AlN in P63mc, I1 stacking fault on (0001), repeated every 47 Å | TASK on r2SCAN geometries (remark: not checked against measurements) | theoretical E_g without the fault 5.904 eV
In-Ga-Zn oxide (amorphous, 2:1:1 metal atomic ratio), Ga atom (bonded to 4 O; 3.77 Å from the defect) at interstitial H (charge -1; as H on metal; nearest metals Zn at 1.7 Å, Zn at 1.7 Å, In at 2.5 Å, Ga at 3.0 Å and Zn at 3.2 Å) | HSE06 on r2SCAN geometries (remark: such values missed their lab check; a learned potential made the glass; usually not the lowest form at this charge) | C_Q (e²qQ/h) of ⁷¹Ga 23.2 MHz
amorphous In-Ga-Zn oxide (In:Ga:Zn = 1:3:2), In atom (bonded to 4 O at 2.01 to 2.08 Å), defect-free, quenched sample 7 | HSE06 on r2SCAN geometries (remark: such values missed their lab check, which had only other elements; a learned potential made the glass) | quadrupole coupling constant C_Q of ¹¹⁵In -219 MHz
the gas-phase reaction TiCp2Me2 + HF → TiCp2MeF + CH4 | PBE0-D3(BJ) | magnitude of the imaginary frequency at the transition state 514 cm^-1 | F···H separation in the TS structure for the bond undergoing scission 1.098 angstrom | Ti···C separation in the TS structure for the bond undergoing scission 2.387 angstrom | TS C-H bond distance (bond being made) 1.425 angstrom | TS Ti-F bond distance (bond being made) 2.480 angstrom
cubic dysprosium oxide, interstitial Ta | DD-RSH-CAM | Ta–O nearest-neighbour bond length for charge +5 1.97 angstrom | Ta–O nearest-neighbour bond length for charge +4 2.02 angstrom | Ta–O nearest-neighbour bond length for charge +3 2.11 angstrom | Ta–O nearest-neighbour bond length for charge +2 2.19 angstrom | Ta–O nearest-neighbour bond length for charge +1 2.23 angstrom | Ta–O nearest-neighbour bond length for charge 0 2.27 angstrom
gaseous Cu(acac)(SMe2), acac: acetylacetonato | PBE0-D3(BJ) | shortest Cu-O bond length (center to ligand) 1.948 angstrom | longest Cu–O distance from central atom to ligand 1.953 angstrom | Cu-S bond distance, center to ligand 2.120 angstrom | q(Cu) of the central atom, IAO 0.64 e | atoms-in-molecules (AIM) charge of the central Cu atom 0.64 e
indium phosphide, C at the P position, q = -1, n_def = 1 × 10²⁰ cm⁻³, no scattering by free carriers | HSE06 (partly with r2SCAN force constants) + T-matrix and Boltzmann transport (remark: the same calculation in r2SCAN missed its lab check on dopants that give free carriers; the defect's scattering is probably a little low) | thermal conductivity (lattice part, 200 K) 67.8 W/(m·K) | thermal conductivity (lattice part, 400 K) 34.1 W/(m·K) | thermal conductivity (lattice part, 600 K) 22.0 W/(m·K)
gas-phase conversion of AlCl3 to AlCl2I via protonolysis by HI with release of HCl | PBE0-D3(BJ)//ωB97X-D3(BJ) (remark: the same calculation in ωB97M-V missed its lab check on activation energies; the saddle lies below the separated products) | Δ‡H at 298 K (singlet PES, referenced to separated reactants) -20.1 kJ/mol
the reaction MoO((CH3)3CN)* → MoO* + (CH3)3CN* on Mo(321) | harmonic transition-state theory on rev-vdW-DF2 (remark: this method missed its lab check on barriers) | log₁₀ of the forward rate constant k_f (s⁻¹) at 200 °C 4.8 | log₁₀ of the forward rate constant k_f (s⁻¹) at 300 °C 6.2 | log₁₀ of the forward rate constant k_f (s⁻¹) at 400 °C 7.3 | log₁₀(k_−1/s⁻¹), reverse step, per site with θ = 1 for each reacting adsorbate, T = 300 °C 6.2
polar o-ZrO2 with 6.25% of the cations replaced by La and 1.56% of the O sites left vacant as compensation, (111) film, +1% biaxial strain, Zr30La2O63 SQS cell, single domain, axis 1 = long axis, axis 3 ∥ P (fluorite reference) | r²SCAN (remark: not checked against measurements) | stiffness coefficient C11 281 GPa | stiffness coefficient C22 343 GPa | stiffness coefficient C33 349 GPa | stiffness coefficient C23 113 GPa | stiffness coefficient C13 82 GPa | stiffness coefficient C12 103 GPa
surface reaction Ti(cyclo[CCHCHCHCH])Cl3(ads) → TiCl3(ads) + cyclo[CCHCHCHCH](ads) on TiN(100) with N/Ti termination | r2SCAN+rVV10//rev-vdW-DF2 (remark: the same calculation in rev-vdW-DF2 missed its lab check; close to its periodic image, so may depend on the cell's size) | reaction barrier measured from the adsorbed reactant 2.25 eV
transformation of surface-bound MoO(NH)Cl3 into surface-bound MoO(HCl)NCl2 on the Mo/N-terminated (001) facet of β-phase Mo2N | RPBE//rev-vdW-DF2 (remark: no saddle was found on the path; the top lies below the separated reactants or products) | energy of the highest point on the proposed path relative to the adsorbed reactant 1.14 eV
amorphous-phase InGaZnO4, Zn atom (bonded to 4 O; 2.83 Å from the defect) at interstitial H (charge -1; as a hydroxyl; nearest metals Ga at 2.5 Å, In at 2.6 Å, Zn at 2.8 Å, Zn at 2.9 Å and In at 3.1 Å) | r²SCAN (remark: such values missed their lab check; a learned potential made the glass; it may ionize in a larger cell; metals trap two of the electrons, and in HSE06 such forms are almost never as stable as charge +1) | C_Q(⁶⁷Zn) 18.6 MHz | asymmetry parameter of the nuclear quadrupole interaction 0.42
Pt(111)/w-Al0.67Sc0.33N(0001)/Pt(111) capacitor in short circuit, 8 cation planes thick, ordered alloy with zigzag chains of the rarer cation, fcc Pt strained to fit the film, abrupt single-domain model, with 1/3 H added for each outermost cation at its top interface, polarized toward the top interface | spin-polarized r2SCAN+rVV10 on geometries relaxed without spin (remark: the same calculation in HSE06 missed its lab check) | n-type Schottky barrier with polarisation pointing away from the interface 1.88 eV | electron injection barrier at the electrode to which the polarization points 2.15 eV | hole barrier height for polarization directed away from the interface 1.46 eV | Φ_p (P pointing toward the interface) 1.20 eV
silicon, Ag–H complex (Ag(Si)–H(i)), spin magnetic moments of 2 and 1 μB in charge states 0 and -1, respectively | DD-r2SCAN + one-dimensional multiphonon theory with HSE06 coupling (remark: the spin is unsure; from an extrapolated curve; such values missed their lab check badly, and real capture can be far faster) | electron trapping cross-section at room temperature, direct multiphonon mechanism, trap charge 0 before capture 9.7e-18 cm²
H3PO4-assisted aqueous reaction of H2O with the ring cluster Si(OH)2NH(SiH2NH)2 (a model of silicon nitride) that breaks the Si–N bond of Si(OH)2-NH, 3 extra explicit H2O, [etchant] = 1 M, associative pathway | ωB97M-V/SMD//B3LYP-D4 (remark: this method missed its lab check; ωB97M-V's Si-N barriers are far below those from measured etch rates) | ΔG‡ at 25 °C (maximum rise in G from the reactants or any prior minimum) 40.1 kJ/mol | log10 of the pseudo-first-order Eyring rate constant per bond in s⁻¹ at 25 °C and 1 mol/L etchant 5.8 | per-bond log_10(k_TST/L mol⁻¹ s⁻¹) at 25 °C in the dilute limit 5.8
gas-phase reaction Ti(OEt)4 + H2 → TiH(OEt)3 + EtOH | ωB97M(2)//PBE0-D3(BJ) (remark: not checked against measurements; the saddle lies below the separated products) | one-step activation enthalpy at 298 K relative to the separated reactants 137.4 kJ/mol
carbon in Fd-3m, Co at a substitutional site, most favourable atomic arrangement for each defect charge | r²SCAN | Ω_rel for q = -1 with E_F at the valence-band maximum 8.7 Å3 | relaxation volume in charge state -1 with the Fermi level at the conduction band minimum 7.9 Å3 | dE_f/dε_∥ ((001) biaxial strain, tension positive, charge state -1, E_F = E_VBM) -437 meV/% | lowest slope of formation energy vs. tensile strain among defect orientations, uniaxial stress along [110], charge -1, Fermi level at the valence band maximum -259 meV/% | maximum strain derivative of the defect formation energy over orientations, uniaxial tension along [110], charge state -1, Fermi level at the VBM -172 meV/%
HfF4 in its bulk form in C2/c, etch reaction HfF4(s) + 3 Hhfac(g) → HfF(hfac)3(g) + 3 HF(g) | HSE06-D3(BJ)//r2SCAN+rVV10 (remark: only r2SCAN+rVV10 has a lab check's verdict) | energy change of the overall reaction per etched atom 1.92 eV
amorphous SiO2 on amorphous InGaZnO4, O atom (bonded to 1 Si at 1.67 Å and 2 In at 2.09 to 2.19 Å; 2.9 Å from the defect's centre; 1.2 Å into the amorphous InGaZnO4 from the interface) at an O vacancy with added F (charge +1; 1.3 Å into the amorphous InGaZnO4 from the interface) in a stack | HSE06 ΔSCF (remark: atoms' shifts narrowly missed their lab check; one small model of the interface; includes a wider rearrangement of the stack) | O 1s chemical shift relative to the same atom in the absence of the defect 0.92 eV
gas-phase reaction BiH2(OiPr) → BiH2(OH) + propene | ωB97M(2)//PBE0-D3(BJ) (remark: not checked against measurements) | ΔrH(298 K) 67.8 kJ/mol
monoclinic HfO2 in P21/c, Mn on Hf's site, charge +1, spin 2, about C1 symmetry, nucleus: O with 1 Mn at 1.86 Å and 2 Hf at 2.08 Å, 1.86 Å from the atom with the most spin | HSE (remark: the ground state is unsure) | oxygen-17 hyperfine interaction tensor eigenvalue closest to zero -1.85 MHz | ¹⁷O A-tensor eigenvalue of intermediate magnitude -4.78 MHz | principal component of A(¹⁷O) with the largest absolute value 8.96 MHz | core contribution to the ¹⁷O Fermi contact term -1.60 MHz
amorphous InGaSnO with metal composition In:Ga:Sn = 4:1:1 in atomic ratio | HISS (remark: a learned potential made the glass; not checked against measurements; larger cells give narrower gaps) | theoretical E_g (incl. band tails) 3.13 eV
SF6 on fluorinated β-phase Ga2O3(010) with terminal and bridging F densities of 2.9 and 8.7 nm⁻², molecular adsorption, coverage 0.73 nm⁻² | r2SCAN+rVV10 (remark: not checked against measurements; the surface is metastable, as it has a lower form) | electronic adsorption energy ΔE_ads, exothermic negative -0.47 eV